Calculations on a Pb-on-vanadium substitution in 1T-vanadium diselenide (#164) (25% Pb) with rVV10 yield a density of states within about 0.4 eV of the Fermi energy of 0.663 states/eV per atom, a spin polarisation in the vicinity of the Fermi level of 36.48 %, a net magnetic moment of the simulation cell (spin only) of 3.39 μB and a maximum spin magnetic moment on a single atom of 1.245 μB. Calculations on Pt substituting for Co in CoNi3Ge2Si2 (Amm2) (1 in 4) with r²SCAN yield a lattice parameter along the a axis of 3.266 Å, a b-axis length of 6.335 Å, a lattice parameter c of 9.486 Å, an average nearest-neighbor distance at the 6-coordinate dopant site of 2.505 Å and a per-atom volume change ΔV/V$_{0}$ of 2.028 %. With r2SCAN+SOC, we obtain for Re substituting for Sc in rock-salt ScSe (Fm-3m) (12.5% Re) a density of states within about 0.4 eV of the Fermi energy of 0.461 states/eV per atom. With r²SCAN, we obtain for a neutral Pd vacancy (next to 4 In and 8 Pd) in Pd5AuIn2 (I4/mmm) (32-atom cell, from the pure elements) a formation enthalpy of 1.30 eV. With HSE, we obtain for Li2Ba2ThS5 (C2/m) a ΔH$_{f}$ of -2.05 eV atom⁻¹. With HSE, we obtain for the (110) surface of GaAl4N5 (I4/m) (9.1 Å film) a calculated energy band gap of 3.23 eV. With HSE, we obtain for a (100) thin film of gallium antimonide (GaSb) (about 14 Å thick, with Bi for the outermost Sb) a calculated energy band gap of 0.00 eV. Calculations on the Al4 In1 Ir5(101) surface (#123) (8.8 Å film) with r²SCAN yield a workfunction of 4.05 eV. Calculations on Au2 Co1 Cu2 N2 Ni3 (#69) with HSE (remark: doubtful) yield a magnetic moment of 0.12 Bohr magnetons per atom. Calculations on the (100) surface of Sr2NbO4 (I4/mmm) (6.0 Å film) with HSEsol (remark: doubtful: it includes the strain energy of another functional's geometry) yield a specific surface energy of 1.07 J m-2. Calculations on a neutral Al vacancy defect (site 2 of 3) in Al1 N2 Sc1 (#99) (48-atom cell) with r²SCAN yield an average outward displacement of the defect's nearest neighbors of 0.143 Å and a largest displacement of a host atom of 0.223 Å. With LDA, we obtain for the Ca1 O4 Sb1(100) surface (#2) (15.4 Å film) a valence band maximum below the vacuum level of 6.74 eV. Calculations on the Cs1 Cu1 Se1(100) surface (#63) (8.2 Å film) with r2SCAN+rVV10+SOC yield an electron affinity χ of 2.26 eV. Calculations on Al1 Cu4 Ge3 Sr2 (#21) with r²SCAN yield a lattice parameter along the a axis of 5.942 Å, a b-axis length of 5.945 Å and a lattice parameter c of 10.39 Å. With r²SCAN, we obtain for As1 Hf1 Sb1 Zr1 (#164) a lattice parameter along the a axis of 3.919 Å, a lattice parameter c of 13.25 Å, a D$_{calc}$ of 8.789 g/cc, a mean NN distance of 2.737 Å and a closest atom–atom distance of 2.668 Å. Calculations on the 9R copper(10$\bar{1}$1) surface (10.8 Å film) with GGA-PBEsol yield a workfunction of 4.84 eV. In the lab, Cu (Fm-3m) shows a work function of 4.4 eV (solid, thermionic emission).